r2SCAN+rVV10 run on coherent, periodic (111) multilayer of perovskite-phase SrTiO₃ and CaHfO₃, 1 and 1 cation planes in turn, stress-free, space group Pc, pseudocubic axes a ≤ b ≤ c (remark: not checked against measurements; omits the quantum motion that keeps real SrTiO3 non-polar) finished: average polar shift of Ti in the a direction = 0.002 Å, mean Ti polar displacement along the b axis = 0.007 Å, average polar displacement of Ti along c = 0.007 Å
HSE06-D3//r2SCAN+rVV10 run on AlMe3 adsorbed on β-Si3N4(0001) with 6.0 Cl and 6.0 NH per nm², coverage 0.67 per nm², reacted: split into AlC2H6Cl (with Cl from the surface, unbound) and CH3 (on Si), 1 Al-C bond opened (remark: not checked against measurements; counts from the monomer, though the vapour can be largely dimers; other products may be lower) finished: reactive adsorption energy E_ads vs. gas-phase adsorbate (more negative = stronger binding) = -1.35 eV
r2SCAN+rVV10 run on V in place of W in free-standing 2H-WSe₂ (monolayer) (remark: not checked against measurements) finished: formation energy of the neutral defect, referenced to bcc V and bcc W = -0.30 eV
harmonic transition-state theory on RPBE//rev-vdW-DF2 run on the reaction Al(CH3CH(CH2)CH3)2(Me-amd)* → Al(CH3CH(CH2)CH3)(Me-amd)* + CH3CH(CH2)CH3* on Al-terminated RuAl(100), Me-amd: N,N'-dimethylacetamidinate (remark: the reactant is unbound in this method, so this means little) finished: log10 of the rate constant of the forward reaction in s⁻¹ at 200 °C = 9.5, log10 of the rate constant of the forward reaction in s⁻¹ at 300 °C = 10.3, log10 of the rate constant of the forward reaction in s⁻¹ at 400 °C = 10.8
transition-state theory on optB88-vdW//r2SCAN+rVV10 run on clean TiN(100) surface, reaction CF3C2H4SH → C3H4F3S* + H* (by C-H scission, with the H going to the surface's N), surface cell area 1.16 nm², p = 10 Pa (remark: r2SCAN+rVV10 missed its lab check on sticking probabilities; with estimated vibrations) finished: log10(k/s⁻¹) from the adsorbed state at 250 °C = 4.9
rev-vdW-DF2 run on the reaction Ni(EtCp)* → Ni* + (EtCp)* on Al/Ni-terminated NiAl(110) (remark: this method missed its lab check) finished: barrier height from the adsorbed reactant to the transition state = 1.77 eV
r2SCAN with semicore states run on In-Ga-Zn oxide (amorphous, 1:3:6 metal atomic ratio), Ga atom (bonded to 6 O at 1.91 to 2.10 Å), sample 3, generated by quenching, no defect introduced (remark: such values missed their lab check; a learned potential made the glass) finished: C_Q (e²qQ/h) of ⁷¹Ga = 7.1 MHz
PBE0-D3(BJ)/SMD//B3LYP-D4 with no outer waters run on aqueous conversion of [Ce(NH2OH)(H2O)7]³⁺ (dodecahedral, doublet, ligand bound by 1 O on N, protonated at amine N) to [Ce(NH2OH)(H2O)8]³⁺ (capped square antiprismatic, doublet, ligand bound by 1 O on N, protonated at amine N), balanced by liquid water; ligand, in any protonation state: hydroxylamine (remark: not checked against measurements) finished: standard Gibbs free energy change at 25 °C = 2.4 kJ/mol
PBE0-D3(BJ)//ωB97X-D3(BJ) run on the gas-phase dissociation Si(OEt)4 → Si(OEt)3 + OEt (remark: not checked against measurements; a structure keeps a stray imaginary mode) finished: BDE at 0 K = 5.01 eV
DFT-r2SCAN run on N₂ interstitial in amorphous In-Zn oxide with a cation ratio of In:Zn = 1:5, charge 0, as an N2 molecule, with N bonded to Zn at 2.48 Å, and N bonded to no metal (remark: a learned potential made the glass) finished: nitrogen–nitrogen bond length = 1.102 Å, largest harmonic vibrational wavenumber with only the defect atoms free to move = 2296 cm⁻¹, ⟨q_Bader⟩ of those N atoms = -0.07 e
rev-vdW-DF2 in Quantum ESPRESSO on VASP's geometries run on bilayer of H-WSTe (Te-W-S from the bottom) on WSe2 in AbA BcB stacking, stacking written from the bottom layer up, anion sites capitalized, lattice mismatch fully accommodated by strain (remark: not checked against measurements; a Janus layer's step is sensitive to this code's pseudopotentials) finished: ΔV (top vacuum − bottom vacuum) = -1294.8 mV
ωB97M-V/C-PCM//B3LYP-D4 run on the aqueous cleavage of the Zn-O bond of Zn(OH)(H2O)2-OZn(OH)(H2O)2 (a cluster model of an oxide of In, Ga, Zn or Sn, such as IGZO or ITO) by NH3, 3 further explicit waters, etchant at 1 mol/L, a path on which the metal first binds the new group (remark: this method missed its lab check; includes the metal's uptake of water; the metal may hold too few waters; forms with a further bridge, which can be much lower, were left out) finished: Gibbs energy change ΔG for forming the prereaction complex from the separated reactants at 25 °C = -15.3 kJ/mol, first transition-state free energy referenced to the reactants at infinite separation (zinc–nitrogen bond formation, 25 °C) = 5.6 kJ/mol, ΔG(INT) relative to isolated reactants (bond unbroken, new metal-bound group other than H₂O, T = 25 °C) = -48.3 kJ/mol, G(TS2) − G(separated reactants) for the Zn–O bond-breaking step at 25 °C = -6.1 kJ/mol, G(product complex) − G(separated reactants) at 25 °C = -26.6 kJ/mol
DD-PBE0 + transition-state theory with r2SCAN prefactors run on vacant O site in amorphous InGaZnO₄ (270 K/ps quench), simulation cell of 168 atoms, sample ID 6 (remark: a learned potential made the glass; not checked against measurements) finished: log10 of the defect diffusivity in cm²/s, charge +2, 100 °C = -18.9, log10 of the defect diffusivity in cm²/s, charge +2, 200 °C = -15.1, log10 of the defect diffusivity in cm²/s, charge +2, 300 °C = -12.7, log10 of the defect diffusivity in cm²/s, charge +2, 400 °C = -11.0
DFT-r2SCAN run on LaNi₂AsN (space group Cmcm), geometry optimized at the r²SCAN level, axis convention a < c < b finished: average carrier speed at the Fermi level = 3.01 ×10⁵ m/s
a mean-field microkinetic model on rev-vdW-DF2 (worse than guessing on published processes) run on RhCl₃/SiH₄ thermal ALD process for Rh on Rh(111), doses: 10 Pa for 2 s then 100 Pa for 10 s, with 5 s purges (remark: this model missed its lab check; some by-products' volatility is assumed; by-products leave only because the model's crowding weakens their binding; self-limited growth, with solid RhSi favoured; growth may be false, as a reactant would probably just condense) finished: net growth per cycle (GPC) of Rh at 100 °C = 3.4 atoms/nm²
rev-vdW-DF2 run on Mo₂N (space group I4₁/amd) (remark: has imaginary modes) finished: minimum Mo-Mo distance = 2.788 Å, nearest Mo–N separation = 2.091 Å, minimum N-N distance = 2.914 Å